First-principles data

Ti<sub>6</sub>CrSb<sub>2</sub> (Amm2), ε_[001] = +1%, uniaxial / MACE-MPA-0 (machine-learned potential) (remark: doubtful: it relaxed to a cell whose proportions differ from the given one's by over 8%) / E(ε) − E(0) 0.524 meV atom⁻¹ / stress along the uniaxial loading direction (positive for tension) 0.949 GPa
TiVWCo<sub>9</sub> (R3m), -3.6% biaxial strain parallel to (11-20), zero out-of-plane strain / PET-OMat-S (machine-learned potential) / E(ε) − E(0) 53.06 meV atom⁻¹ / average in-plane stress (σ<sub>xx</sub> + σ<sub>yy</sub>)/2 (tensile > 0) -23.12 GPa
NaCuSe (Cmme), (001) plane strained biaxially by -2% / AM05 / E(ε) − E(0) 1.306 meV atom⁻¹ / average in-plane stress (σ<sub>xx</sub> + σ<sub>yy</sub>)/2 (tensile > 0) -0.353 GPa
SrWO4 (P2/c), +3% uniaxial strain along [001] / MACE-MPA-0+D3(BJ) (machine-learned potential) / E(ε) − E(0) 4.870 meV atom⁻¹ / stress along the uniaxial loading direction (positive for tension) 3.699 GPa
AgBC<sub>4</sub>PN<sub>3</sub> (R3m), ε_[11-20] = -2.4%, uniaxial / PET-OMat-S (machine-learned potential) / E(ε) − E(0) -0.355 meV atom⁻¹ / stress along the uniaxial loading direction (positive for tension) -0.149 GPa
Rh3NiGa2 (P-3m1), -3% uniaxial strain along [1-100], other dimensions held / MACE-MPA-0 (machine-learned potential) / E(ε) − E(0) 12.89 meV atom⁻¹ / stress along the uniaxial loading direction (positive for tension) -10.86 GPa
europium hydride chloride (EuHCl) (P4/nmm), ε_[110] = -1%, uniaxial / PET-OMat-S (machine-learned potential) / E(ε) − E(0) 0.395 meV atom⁻¹ / stress along the uniaxial loading direction (positive for tension) -0.687 GPa
SnPtO<sub>4</sub> (Cmmm), (100) plane strained biaxially by -0.75% / mBEEF / E(ε) − E(0) 3.218 meV atom⁻¹ / average in-plane stress (σ<sub>xx</sub> + σ<sub>yy</sub>)/2 (tensile > 0) -4.799 GPa
LiLa2FeO6 (R-3), -2% biaxial strain in the (11-20) plane / MACE-MPA-0 (machine-learned potential) (remark: not the ground state) / E(ε) − E(0) 6.121 meV atom⁻¹ / average in-plane stress (σ<sub>xx</sub> + σ<sub>yy</sub>)/2 (tensile > 0) -4.296 GPa
alpha-quartz germanium dioxide (P3<sub>1</sub>21), ε_[0001] = -3%, uniaxial / PBEsol / E(ε) − E(0) 3.621 meV atom⁻¹ / stress along the uniaxial loading direction (positive for tension) -2.814 GPa
Nb<sub>2</sub>Co<sub>2</sub>In (P4/mbm), ε_[100] = +1.5%, uniaxial / SevenNet-0 (machine-learned potential) / E(ε) − E(0) 1.129 meV atom⁻¹ / stress along the uniaxial loading direction (positive for tension) 1.399 GPa
Fe4Pd3Ni (I4/mmm), +0.8% biaxial strain in the (001) plane / SevenNet-l3i5 (machine-learned potential) / E(ε) − E(0) 0.997 meV atom⁻¹ / average in-plane stress (σ<sub>xx</sub> + σ<sub>yy</sub>)/2 (tensile > 0) 1.417 GPa
tetragonal molybdenum monoboride, -4.5% axial strain along [001] at fixed cross-section / MACE-MPA-0 (machine-learned potential) / E(ε) − E(0) 41.84 meV atom⁻¹ / stress along the uniaxial loading direction (positive for tension) -30.34 GPa
HfZr<sub>3</sub>S<sub>3</sub>Se<sub>5</sub> (Cm), shear strain of +1.5% between the [010] and [100] directions / r²SCAN+D3(BJ) / E(ε) − E(0) 0.196 meV atom⁻¹ / σ<sub>shear</sub> 0.176 GPa
zirconium silicon sulfide (ZrSiS) (P4/nmm), (110) plane strained biaxially by -3% / vdW-DF / E(ε) − E(0) 29.08 meV atom⁻¹ / average in-plane stress (σ<sub>xx</sub> + σ<sub>yy</sub>)/2 (tensile > 0) -9.346 GPa
digallium pentatelluride (Ga<sub>2</sub>Te<sub>5</sub>) (I4/m), shear strain of +1.12% between the [001] and [100] directions / r2SCAN / E(ε) − E(0) 0.208 meV atom⁻¹ / σ<sub>shear</sub> 0.181 GPa
MnFeRhGe (F-43m), -2.4% biaxial strain in the (111) plane / PET-OMat-S (machine-learned potential) / E(ε) − E(0) 16.84 meV atom⁻¹ / average in-plane stress (σ<sub>xx</sub> + σ<sub>yy</sub>)/2 (tensile > 0) -9.177 GPa
Ru<sub>2</sub>Ni<sub>3</sub>Al<sub>3</sub>Si<sub>2</sub> (Amm2), (001) plane strained biaxially by +2% / PET-MAD-S 1.6 (machine-learned potential) / E(ε) − E(0) 10.30 meV atom⁻¹ / average in-plane stress (σ<sub>xx</sub> + σ<sub>yy</sub>)/2 (tensile > 0) 6.531 GPa
barium titanate (BaTiO<sub>3</sub>) (Amm2), shear strain of +3% between the [010] and [100] directions / r2SCAN / E(ε) − E(0) 4.533 meV atom⁻¹ / σ<sub>shear</sub> 3.717 GPa
HfPtGe (Pnma), +1.5% biaxial strain parallel to (010), zero out-of-plane strain / HSE06 / E(ε) − E(0) 9.931 meV atom⁻¹ / average in-plane stress (σ<sub>xx</sub> + σ<sub>yy</sub>)/2 (tensile > 0) 6.081 GPa
Ti<sub>8</sub>Si<sub>2</sub>C<sub>3</sub>N (Cm), shear strain of +3% between the [001] and [010] directions / GFN1-xTB (tight binding) / E(ε) − E(0) 3.012 meV atom⁻¹ / σ<sub>shear</sub> 2.641 GPa
Al<sub>2</sub>InAs<sub>3</sub> (Cmc2<sub>1</sub>), ε_[001] = -1.5%, uniaxial / PBEsol / E(ε) − E(0) 2.156 meV atom⁻¹ / stress along the uniaxial loading direction (positive for tension) -1.823 GPa
Tl2O (R-3m), -0.75% uniaxial strain along [11-20] / r²SCAN+D3(BJ) / E(ε) − E(0) 0.228 meV atom⁻¹ / stress along the uniaxial loading direction (positive for tension) -0.345 GPa
In<sub>7</sub>NAs<sub>6</sub> (R3m), +1.6% biaxial strain parallel to (0001), zero out-of-plane strain / MACE-MPA-0 (machine-learned potential) / E(ε) − E(0) 5.685 meV atom⁻¹ / average in-plane stress (σ<sub>xx</sub> + σ<sub>yy</sub>)/2 (tensile > 0) 1.990 GPa
CrRu<sub>2</sub>MgZn (Pmmn), (100) plane strained biaxially by +1.5% / SevenNet-0 (machine-learned potential) / E(ε) − E(0) 4.139 meV atom⁻¹ / average in-plane stress (σ<sub>xx</sub> + σ<sub>yy</sub>)/2 (tensile > 0) 2.831 GPa
Nb7Co6 (R-3m), +1.5% uniaxial strain along [11-20], other dimensions held / PET-OMat-S (machine-learned potential) / E(ε) − E(0) 2.951 meV atom⁻¹ / stress along the uniaxial loading direction (positive for tension) 4.298 GPa
In<sub>2</sub>SbAs (P-4m2), ε_[110] = -1%, uniaxial / LDA / E(ε) − E(0) 0.305 meV atom⁻¹ / stress along the uniaxial loading direction (positive for tension) -0.373 GPa
Pd5Ni4 (Immm), +2% uniaxial strain along [100] / SevenNet-0 (machine-learned potential) / E(ε) − E(0) 0.911 meV atom⁻¹ / stress along the uniaxial loading direction (positive for tension) 0.741 GPa
Li<sub>2</sub>RaGeSe<sub>4</sub> (I-42m), ε_[100] = -2.4%, uniaxial / PET-MAD-S 1.6 (machine-learned potential) / E(ε) − E(0) 1.718 meV atom⁻¹ / stress along the uniaxial loading direction (positive for tension) -0.853 GPa
In<sub>2</sub>GaTeSe<sub>2</sub> (Cm), ε_[100] = -1%, uniaxial / rev-vdW-DF2 / E(ε) − E(0) 0.530 meV atom⁻¹ / stress along the uniaxial loading direction (positive for tension) -0.534 GPa
MnAl<sub>12</sub> (Im-3), (001) plane strained biaxially by +0.75% / MACE-MPA-0 (machine-learned potential) / E(ε) − E(0) 0.703 meV atom⁻¹ / average in-plane stress (σ<sub>xx</sub> + σ<sub>yy</sub>)/2 (tensile > 0) 0.949 GPa
tetragonal dimolybdenum boride (I4/mcm), (100) plane strained biaxially by -3% / r2SCAN / E(ε) − E(0) 38.74 meV atom⁻¹ / average in-plane stress (σ<sub>xx</sub> + σ<sub>yy</sub>)/2 (tensile > 0) -17.65 GPa